Simulation summary

The adsorbed product of the step SiH2(NEt2)2 → SiH2(NEt2)* + NEt2* on pristine monoclinic HfO$_{2}$($\bar{1}$11) (at a coverage of 0.76/nm²) was studied in r2SCAN on r2SCAN+rVV10 geometries (remark: the product may have lower forms), where its change in vacuum level on adsorption (after minus before) equals -0.76 eV.
Reacted atomic N (turned into NH (with H from the slab, on O)) on hydroxylated α-Al$_{2}$O$_{3}$(0001) surface with 15.3 bridging OH groups per nm² (at a coverage of 0.73/nm²) was studied in r2SCAN on r2SCAN+rVV10 geometries (remark: other products may be lower), where its change in vacuum level on adsorption (after minus before) equals 0.31 eV.